Simulation summary

We ran PBE+U on triclinic Cs₄NiO₃ (P-1) and found that its E_f is -1.2 eV/atom.

When CoNiGeSi (Pm) is calculated with GGA-PBE (remark: doubtful: it includes the strain energy of another functional's geometry), the E_f is -0.3 eV/atom.

We ran GGA-PBEsol on trigonal CMoNNb (P3m1) and found that its E_f is -0.6 eV/atom.

We ran r²SCAN on trigonal ordered AlP₀.₅Sb₀.₅ (P3m1) (remark: doubtful: it includes the strain energy of another functional's geometry) and found that its E_f is -0.4 eV/atom.

When trigonal HfO₆SnZr (P3m1) is calculated with r²SCAN, the E_f is -3.1 eV/atom.

We ran GGA-PBE on monoclinic ErFePrSi₂ (C2/m) and found that its E_f is -0.6 eV/atom.

We ran PET-OMat-S (machine-learned potential) on chalcopyrite zinc tin arsenide (I-42d) and found that its E_f is -0.2 eV/atom. Measurements on it find a formation enthalpy of -58.6 kJ/mol.

When hexagonal CoNbSi (P-62m) is calculated with rSCAN (remark: doubtful: it includes the strain energy of another functional's geometry), the E_f is -0.6 eV/atom.

We ran LAK on tetragonal Al₂BaHfO₆ (P4/mmm) (remark: doubtful: it includes the strain energy of another functional's geometry) and found that its E_f is -3.1 eV/atom.

We ran r²SCAN on cubic nickel germanide (NiGe) (P2₁3) (remark: doubtful: it includes the strain energy of another functional's geometry) and found that its E_f is -0.1 eV/atom.

We ran MS2 on monoclinic CSW (C2/m) (remark: doubtful: it includes the strain energy of another functional's geometry) and found that its E_f is 0.3 eV/atom.

We ran GGA-PBEsol on tetragonal ordered EuSe₀.₅Te₀.₅ (P4/mmm) and found that its E_f is -1.9 eV/atom.

We ran GGA-PBE on Sr2RuNbO6 (P4/mmm) and found that its E_f is -2.4 eV/atom.

When TiWN (P31m) is calculated with DFT-LDA, the E_f is -1.2 eV/atom.

When orthorhombic B₂BaO₇V₂ (Cmcm) is calculated with PBE+U, the E_f is -2.8 eV/atom.

We ran AM05 on Y3TaO7 (Cmme) (remark: doubtful: it includes the strain energy of another functional's geometry) and found that its E_f is -3.3 eV/atom.

We ran GGA-PBEsol on orthorhombic Cd₃SSe₂ (Immm) (remark: doubtful: it includes the strain energy of another functional's geometry) and found that its E_f is -0.5 eV/atom.

We ran GGA-PBEsol on TaNbCr4 (F-43m) and found that its E_f is -0.1 eV/atom.

We ran GGA-PBE on trigonal Cd₆SeTe₅ (P-3m1) and found that its E_f is -0.3 eV/atom.

When orthorhombic silica (SiO₂) (Pna2₁) is calculated with SevenNet-0 (machine-learned potential), the E_f is -2.8 eV/atom. As measured, SiO2 (alpha quartz, P3121) has a formation enthalpy of -910.94 kJ/mol.

When trigonal ordered GaSb₀.₅As₀.₅ (P3m1) (P3m1 site ordering, fraction of unlike pairs = 12%) is calculated with GGA-PBE (remark: doubtful: it includes the strain energy of another functional's geometry), the E_f is -0.2 eV/atom.

We ran GGA-PBE on tetragonal Al₂Ru₃Ta (P4/mmm) and found that its E_f is -0.7 eV/atom.

When hexagonal ordered Hf₀.₅Zr₀.₅N (P-6m2) is calculated with GGA-PBE, the E_f is -1.7 eV/atom.

We ran SevenNet-0 (machine-learned potential) on rhombohedral ordered Ca₀.₅Ba₀.₅S (R-3m) and found that its E_f is -2.1 eV/atom.

We ran DFT-LDA on orthorhombic Ge₂O₆TiZr (Pmm2) (remark: doubtful: it includes the strain energy of another functional's geometry) and found that its E_f is -2.5 eV/atom.

We ran SevenNet-l3i5 (machine-learned potential) on monoclinic CoMnNi₂ (C2/m) and found that its E_f is 0.0 eV/atom.

When hexagonal NbS₄V (P-6m2) is calculated with rVV10, the E_f is -1.1 eV/atom.

When orthorhombic GeO₈Zr₃ (Pmm2) is calculated with r²SCAN (remark: doubtful: it includes the strain energy of another functional's geometry), the E_f is -3.2 eV/atom.

We ran PET-MAD-S 1.6 (machine-learned potential) on cubic cesium germanium iodide (Pm-3m) and found that its E_f is -1.1 eV/atom.

When alpha-Si3N4 (P31c) is calculated with GGA-PBE (remark: doubtful), the E_f is -1.1 eV/atom. In the lab, it shows a formation enthalpy of -828.9 kJ/mol (α).

When orthorhombic CN₂Ta₃ (Amm2) is calculated with PET-OMat-S (machine-learned potential), the E_f is -0.9 eV/atom.

We ran rSCAN on rhombohedral Al₂O₆PbZr (R32) (remark: doubtful: it includes the strain energy of another functional's geometry) and found that its E_f is -2.9 eV/atom.